Computed values

## substitutional carbon (C_O) with additional fluorine near the a-Al<sub>2</sub>O<sub>3</sub>/a-InGaZnO<sub>4</sub> heterointerface, 2.8 Å into the amorphous InGaZnO4 from interface 1
hybrid DFT (HSE06) results
remark: one site in one model; includes a wider rearrangement of the stack; an unsure charge correction; not checked against measurements
F dissociation energy to interstitial F 6.3 Å into a-InGaZnO<sub>4</sub>, E<sub>F</sub> at the VBM of a-InGaZnO<sub>4</sub>: 0.81 eV
binding energy (positive if bound) relative to interstitial F 6.3 Å into the amorphous InGaZnO<sub>4</sub>, Fermi level at mid-gap of amorphous InGaZnO<sub>4</sub>: 0.81 eV
E<sub>B</sub>, positive when bound, relative to interstitial F 6.3 Å deep in amorphous InGaZnO<sub>4</sub>, E<sub>F</sub> = E<sub>CBM</sub> of amorphous InGaZnO<sub>4</sub>: 0.92 eV

## β-Si3N4 (space group P63/m), Mg on Si's site next to Si on N's site, on the N site with 3 Si neighbours at a mean 1.74 Å, net spin 0 μB at charge -1 and 1 μB at charge -2, in a metastable form at charge -1
HISS + one-dimensional multiphonon theory with HSE06 coupling results
remark: from an extrapolated curve; depends on where the coupling is taken; such values missed their lab check badly, and real capture can be far faster
direct multiphonon electron capture cross-section at 300 K, charge state -1: 7.9e-19 cm²

## aqueous cleavage of the Si-O bond of Si(OH)F2-OH by F⁻ with NH4⁺, 3 further explicit waters, etchant at 1 mol/L, its parts already together, associative path
ωB97M-V/C-PCM//B3LYP-D4 results
remark: this method missed its lab check; in ωB97M-V/SMD it lies below a neighboring minimum, so is no barrier from that side
ΔG(separated reactants → TS2) at 25 °C with 2 H transfers in TS2: 26.4 kJ mol⁻¹

## monoclinic HfO<sub>2</sub> (space group P2<sub>1</sub>/c), defect pair of a Nb-on-Hf substitution and a S-on-O substitution (Nb<sub>Hf</sub>–S<sub>O</sub>), in its lowest form at each charge
DD-r²SCAN results
remark: the supercell may bias an open shell's anisotropy; not checked against measurements
lowest principal value of the elastic dipole tensor for q = -1, E<sub>F</sub> = E<sub>VBM</sub> (positive = expansive): -1.7 eV
middle eigenvalue of the elastic dipole tensor, charge state -1, E<sub>F</sub> at the valence band maximum (positive for lattice expansion): 10.2 eV
largest principal value of the elastic dipole tensor in charge state -1 with the Fermi level at the VBM (positive for lattice expansion): 22.5 eV

## cubic diamond (C), defect pair of substitutional Ge and a single vacancy (Ge<sub>C</sub>–V<sub>C</sub>), charge +1, spin 1/2, about C2h symmetry, nucleus: C with 4 C at 1.51 to 1.55 Å, 1.51 Å from the atom with the most spin, mean of 4 alike
hybrid DFT (HSE06) results
isotropic HFCC for ¹³C: -7.34 MHz
¹³C anisotropic hyperfine parameter b (A∥ = a + 2b): 1.76 MHz
integrated spin magnetization in the atom's Voronoi volume: 0.005 electrons
net s-electron spin within the atom's projector augmented-wave sphere: -0.001 electrons
p-orbital spin population in the atom's PAW sphere: 0.002 electrons

## wurtzite GaN, defect pair of an Al-on-Ga substitution and a N self-interstitial (Al<sub>Ga</sub>–N<sub>i</sub>), charge 0, C1 symmetry, local vibrational mode: the 4th highest of 6, in a phonon gap
DFT (r2SCAN) results
mode kinetic energy fraction on N at 1.37 Å from the defect's N: 0.40
KE(defect Al)/KE(mode): 0.16
fractional contribution to the mode kinetic energy from a Ga neighbour 1.86 Å away from the N of the defect: 0.10
squared amplitude of the normalized mass-weighted eigenvector on a nearby Ga atom (larger value of 2 such atoms): 0.09
fraction of the mode's kinetic energy on a nearby Ga atom (smaller contribution of 2 such atoms): 0.08

## Ir(C<sub>2</sub>H<sub>4</sub>)<sub>2</sub>(acac)/purge/H<sub>2</sub>O/purge cycle for thermal ALD of Ir on Ir(100), doses: 10 Pa for 2 s then 100 Pa for 10 s, with 5 s purges, acac: acetylacetonate
a mean-field microkinetic model on rev-vdW-DF2 (worse than guessing on published processes) results
remark: this model missed its lab check; the precursor already loosens a ligand as it lands; the model has no sink for the precursor's carbon, so any that stays limits growth; no growth of Ir, with solid C favoured; that may be false, as this functional puts deposition too far uphill
net Ir gain per ALD cycle at a substrate temperature of 100 °C: 0.00 atoms/nm²

## wurtzite AlN (space group P6<sub>3</sub>mc), defect pair of a Li-on-Al substitution and a Sc-on-Al substitution (Li<sub>Al</sub>–Sc<sub>Al</sub>), charge +1, spin 3/2, about Cs symmetry, nucleus: Sc with 4 N at 2.03 to 2.08 Å, part of the defect, 3.02 Å from the atom with the most spin
hybrid DFT (HSE06) results
remark: transition-metal guests' couplings missed their lab check
isotropic ⁴⁵Sc hyperfine coupling constant A<sub>iso</sub>: 0.56 MHz
axial ⁴⁵Sc HFC parameter b (A<sub>∥</sub> = A<sub>iso</sub> + 2b): 1.20 MHz

## α-cristobalite SiO<sub>2</sub>(101) surface with 4.9 F atoms per nm², one impact of a neutral 25 eV Ar atom, incident along the normal, aimed at a point 0.1 Å from the highest Si atom, on a line that passes 0.72 Å from F 1.3 Å above the top and 0.10 Å from Si 0.1 Å below the top, slab at 0 K, depths below the host's highest atom, negative above it
r²SCAN molecular dynamics results
remark: one trajectory, not a mean
r(projectile–nearest atom) at t = 1.2 fs: 3.23 Å
r(projectile–nearest atom) at t = 7.1 fs: 2.60 Å
r(projectile–nearest atom) at t = 13 fs: 2.01 Å
r(projectile–nearest atom) at t = 20.4 fs: 1.62 Å
r(projectile–nearest atom) at t = 30.8 fs: 2.21 Å
r(projectile–nearest atom) at t = 44.4 fs: 1.96 Å

## Ga7AlAs8 (space group F-43m), B on Al's site, an ordered alloy, in the growth that favours it most, with chemical potentials relative to the elements of -0.24 eV for B and -1.25 eV for Al
r²SCAN with HSE06 band edges results
remark: not checked against measurements
formation energy (charge 0, Fermi level at VBM): 1.02 eV
midgap formation energy: 1.02 eV

## amorphous In-Zn oxide (In:Zn = 1:1), O atom (bonded to 4 In; 3.46 Å from the defect) at an O vacancy (charge 0; the missing O was bonded to 2 In and 2 Zn; nearest metals In at 1.7 Å, In at 2.0 Å, Zn at 2.1 Å, Zn at 2.5 Å and In at 3.6 Å)
DFT (r2SCAN) results
remark: not checked against measurements; a learned potential made the glass; with the core hole its sign may differ
O 1s binding energy shift in the initial-state approximation, relative to the O mean in the pristine film: 0.05 eV
initial-state O 1s core-level shift (CLS) from the same atom's binding energy in the pristine structure: -0.04 eV

## clean GaP(110) slab, etch step *GaBr2 + HBr(g) → *GaBr2-Br + H (on 1 P), where Br is shared with Ga (HBr splitting its H-Br bond; once the site has reacted with 2 HBr), 1.25 nm² cell
r²SCAN+rVV10 results
remark: the saddle covers only a later part of the step
Ga-Br separation at the saddle point (bond formed in the reaction): 3.24 Å
bromine-hydrogen distance in the transition-state geometry, for the bond that breaks: 3.14 Å
lower bound for the TS imaginary mode (magnitude): 86 cm^-1

## amorphous In-Ga mixed oxide with a molar In-to-Ga ratio of 3:1, O atom (bonded to 4 In; 3.23 Å from the defect) at an O vacancy with one H 3.2 Å away (charge -1; as H on metal; the missing O was bonded to 4 In; the metals nearest to the vacant site are In at 1.8 Å, In at 1.8 Å, In at 2.4 Å, In at 3.8 Å and In at 3.8 Å)
HSE06 on r²SCAN geometries results
remark: such values missed their lab check; a learned potential made the glass; metals trap two of the electrons, and in HSE06 such forms are almost never as stable as charge +1; the sign means little, as η is near 1
electric quadrupole coupling constant C_Q of the O-17 nucleus: -2.35 MHz

## Ru<sub>2</sub>Al<sub>3</sub> (space group I4/mmm), vacancy-mediated migration of Pd, on Ru's site, paired with a vacancy of Ru, rich limits set by the pure elements or spontaneous vacancies, ignoring other compounds
optB86b-vdW on r²SCAN geometries results
remark: the same calculation in r2SCAN missed its lab check; an upper bound; diffusion in real samples may be far faster
activation energy of diffusion with equilibrium vacancies, Ru-rich: 5.40 eV
activation energy of diffusion with equilibrium vacancies, Al-rich: 3.73 eV

## non-crystalline In–Ga–Zn oxide with [In]:[Ga]:[Zn] = 5:1:6, Zn atom (bonded to 3 O; to 4 O without the defect; 2.68 Å from the defect) at an O vacancy (charge 0; the missing O was bonded to 1 In and 3 Zn; nearest metals In at 1.8 Å, Zn at 1.9 Å, Zn at 2.1 Å, Zn at 2.7 Å and Zn at 3.7 Å)
DFT (r2SCAN) results
remark: not checked against measurements; a learned potential made the glass; with the core hole its sign may differ
Zn 1s binding energy shift in the initial-state approximation, relative to the Zn mean in the pristine film: 0.85 eV
initial-state Zn 1s core-level shift (CLS) from the same atom's binding energy in the pristine structure: 0.73 eV

## MgCl<sub>2</sub> in its bulk form (space group R-3m), etch reaction MgCl2(s) + SMe2(g) → MgCl2(SMe2)(g)
rev-vdW-DF2//r²SCAN+rVV10 results
remark: only r2SCAN+rVV10 has a lab check's verdict
net reaction energy per atom removed: 1.49 eV

## rupture of the Ge–N bond of GeF<sub>3</sub>-NHGe(OH)<sub>3</sub> (a molecular model of the oxidised surface of germanium nitride) by the OH⁻ anion in water, 3 further explicit waters, etchant at 1 mol/L, associative path
ωB97M-V/SMD//B3LYP-D4 results
remark: this method missed its lab check
Gibbs free energy barrier at 25 °C (largest rise from the reactants or any preceding minimum): 44.5 kJ mol⁻¹
log10 of the per-bond transition state theory rate in s⁻¹ at 25 °C in 1 M etchant: 5.0

## Al<sub>3</sub>Hf (space group I4/mmm), 0.2 at.% excess Hf, D022 structure
r²SCAN + transition-state theory with r²SCAN vibrations results
remark: this method missed its lab check on diffusion in compounds; a lower path may exist
activation energy for net-transport (non-tracer) diffusion of Hf along the c axis at 300 °C: 3.37 eV
log10 D_Hf (cm²/s) at 100 °C, ∥ c, net transport, not tracer: -48.4
log10 D_Hf (cm²/s) at 300 °C, ∥ c, net transport, not tracer: -32.6
log10 D_Hf (cm²/s) at 400 °C, ∥ c, net transport, not tracer: -28.2
D<sub>0</sub>,c(Hf), net-transport diffusivity, not tracer: 0.001 cm²/s
V<sub>a</sub> of D_Hf parallel to the c-axis (net-transport diffusivity, not tracer): 0.78 atomic volumes

## an N vacancy near the interface of Si2N2O on Si(001), 0.2 Å into the Si from interface 1, at a site bonded to 3 Si
hybrid DFT (HSE06) results
remark: one site in one model; shallow levels aren't counted; the defect moves or rebonds away from this site
thermodynamically stable charge state with the Fermi level at the Si valence band maximum: 1 e
thermodynamically stable charge state for E<sub>F</sub> at the Si CBM: -1 e

## a Ga dangling bond (backed by two As and one O) with added Cl near the interface of Al2O3 on cation-terminated In0.5Ga0.5As(001), 0.3 Å into the In0.5Ga0.5As from interface 2, the lower cation-terminated (001) face of In0.5Ga0.5As against Al2O3
DFT (r2SCAN) results
remark: one site in one model; one charge is only metastable; a lower structure may be missing; the passivant also bonds to other atoms; the same calculation in HSE06 missed its lab check
E<sub>t</sub> − E<sub>v</sub> (0/-2), In<sub>0.5</sub>Ga<sub>0.5</sub>As: 1.01 eV

## gaseous Ir(Me-amd), name: (N,N'-dimethylacetamidinato)iridium
G0W0@ωB97X-D3(BJ)//ωB97X-D3(BJ) results
remark: not checked against measurements
binding energy of occupied level 7, counted from the highest, with levels of like energy grouped: 12.0 eV
binding energy of occupied level 8, counted from the highest, with levels of like energy grouped: 12.0 eV
binding energy of occupied level 9, counted from the highest, with levels of like energy grouped: 13.9 eV
binding energy of occupied level 10, counted from the highest, with levels of like energy grouped: 14.2 eV
binding energy of occupied level 11, counted from the highest, with levels of like energy grouped: 14.7 eV
binding energy of occupied level 12, counted from the highest, with levels of like energy grouped: 15.6 eV

## amorphous In-Ga-Zn oxide (In:Ga:Zn = 2:3:1), Zn atom (bonded to 5 O; 3.86 Å from the defect) at an O vacancy with one H 3.9 Å away (charge -1; as H on metal; the missing O was bonded to 1 In, 2 Ga and 1 Zn; the metals nearest to the vacant site are Zn at 1.5 Å, Ga at 1.8 Å, Ga at 2.1 Å, Zn at 2.6 Å and In at 3.6 Å)
LAK on r²SCAN geometries results
remark: such values missed their lab check; a learned potential made the glass; metals trap two of the electrons, and in HSE06 such forms are almost never as stable as charge +1; the sign means little, as η is near 1
⁶⁷Zn NQCC (C_Q): 18.8 MHz

## the transition state of the gas-phase ligand exchange Sn(N(CH3)2)4 + SiH2Cl2 → Sn(N(CH3)2)3Cl + SiH2ClN(CH3)2, singlet path
ωB97X-D3(BJ) results
imaginary frequency magnitude: 85 cm^-1
net charge of the first reactant fragment from Hirshfeld population analysis: 0.21 e

## Σ9 (221) symmetric tilt boundary about [1-10] in fcc Al, with Pb on an Al site, one Pb atom per 0.48 nm² of boundary, pulled along its normal at 0 K with the lateral lattice held, 80-site bicrystal 5.6 Å across at its narrowest with boundaries 14 Å apart, strain counted from the clean bicrystal's length, tension positive
DFT (r2SCAN) results
σ<sub>n</sub> at ε = 0%: -1.9 GPa
σ<sub>n</sub> at ε = 3%: 1.5 GPa